* divanadium nitride (V2N) (P-31m), solute Sb atoms, chemical-potential range limited by precipitation of the pure elements or by vacancies forming spontaneously, without other compounds as competing phases: optB86b-vdW on r2SCAN geometries (remark: the same calculation in r2SCAN missed its lab check; this route is in doubt) equilibrium activation energy of diffusion by V vacancies, from its most stable site (V-rich) 4.86 eV, equilibrium activation energy of diffusion by V vacancies, from its most stable site (N-rich) 3.22 eV